formula; symmetry; functional; density [g/cm³]; cohesive energy [eV/atom]; states at Fermi level [per eV per atom]
Ir2Cu2Au2Be2Al; I4/mmm; DFT-r2SCAN; 13.65; 4.88; 0.20